Calculated properties

ωB97M-V//ωB97X-D3(BJ) predicts that the unimolecular decomposition of isolated Sr(OH)⁺ to OH and Sr⁺ (remark: not checked against measurements) has a ΔE_diss(0 K) of 4.70 eV. DFT-r2SCAN gives a Zn atom (bonded to 5 O at 1.96 to 2.23 Å) in amorphous In-Ga-Zn oxide (In:Ga:Zn = 2:2:1) (defect-free, quenched sample 2) (remark: such values missed their lab check; a learned potential made the glass) a ⁶⁷Zn NMR quadrupolar coupling parameter C_Q of 10.8 MHz and an electric field gradient asymmetry parameter of 0.36.